Calculated properties

When LaLiCu2Ni2 [P-3m1] (+1% biaxial strain in the (10-10) plane) is calculated with PBEsol, the V/N is 15.3 Å^3/atom.
When TiRh4Zn2Ge [P4/mmm] (P4/mmm order with 33% unlike pairs) is calculated with HISS, the computed bandgap energy is 0.00 eV.
When CH8AsN3O4 [P21/c] (at 2 GPa) is calculated with DSH, the computed bandgap energy is 8.09 eV.
When Al6Rh2IrCo2Ru [Fmm2] is calculated with MACE-MPA-0 (machine-learned potential), the polycrystalline shear wave velocity is 3.739 km/s and the θ_D from the mean sound velocity is 527.0 K.
We ran r²SCAN on Ir3PuB2 [P6/mmm] (+0.8% biaxial strain in the (0001) plane) and found that its net magnetization is 0.88 μ_B/atom.
When ZnFe2RuC [P4/mmm] (+1.2% uniaxial strain along [001]) is calculated with WC, the DOS within ~0.2 eV of E_F is 0.623 states/eV per atom, the DOS spin polarization near E_F is -58.32 %, the max. atomic spin moment m_s is 1.760 Bohr magnetons, the E_strain is 2.128 meV atom⁻¹ and the σ (uniaxial, tension positive) is 5.416 GPa.
We ran PBEsol on Ge3Si3C2 [Pm] (+0.5% biaxial strain in the (001) plane) and found that its DOS within ~0.2 eV of E_F is 0.197 states/eV per atom, its E_strain is 0.395 meV atom⁻¹ and its mean in-plane normal stress in the tension-positive convention is 0.864 GPa.
We ran PBEsol on SnSr2H8 [C2/m] and found that its computed bandgap energy is 2.08 eV.
When PtSrBr6 [R-3] is calculated with AM05, the stiffness matrix element C13 is 21.79 GPa, the stiffness matrix element C33 is 48.02 GPa, the stiffness matrix element C44 is 10.70 GPa, the ν (Hill average) is 0.365, the longitudinal wave speed c_L in a polycrystal is 2.734 km/s and the polycrystalline shear wave velocity is 1.261 km/s.
We ran WC on Rh3Pt2Ni [P3m1] (remark: not the ground state) and found that its net magnetization is 0.31 μ_B/atom.
When TaFe2 [Fd-3m] is calculated with rMS-RPBEl, the net magnetization is 0.93 μ_B/atom.
We ran rev-vdW-DF2 on ZrTe2 [Pa-3] and found that its V/N is 30.1 Å^3/atom.
When Cs3K2AuBi2 [R-3m] is calculated with PBEsol, the conduction-band effective mass is 0.14 m_e.
When CuGePS [R3m] (+4.5% shear strain between [0001] and [1-100]) is calculated with r²SCAN, the DOS within ~0.2 eV of E_F is 0.043 states/eV per atom, the E_strain is 5.075 meV atom⁻¹ and the shearing stress is 1.906 GPa.
We ran r²SCAN on Ni2Pt2Pd3Fe3 [Pm] (+5.4% shear strain between [100] and [010]) and found that its net magnetization is 1.24 μ_B/atom.
When Al5P2As3 [I-4m2] is calculated with EV93, the hole effective mass m_h* harmonically averaged over directions is 0.351 m_e.